Simulation summary

When the aqueous cleavage of the Si-O bond of Si(OSiH3)F2-OSiH3 (a cluster model of SiO2) by acid hydrolysis with H3O⁺ (3 further explicit waters, etchant at 1 mol/L, associative path) is calculated with DLPNO-CCSD(T)/CBS//B3LYP-D4 plus ωB97M-V/SMD solvation (remark: this method missed its lab check; probably too high, as the hydronium must stay beside the bond), the Gibbs free energy barrier at 25 °C (largest rise from the reactants or any preceding minimum) is 90.6 kJ mol⁻¹ and the lg(k/s⁻¹) per bond from Eyring theory at 25 °C and c(etchant) = 1 mol/L is -3.1.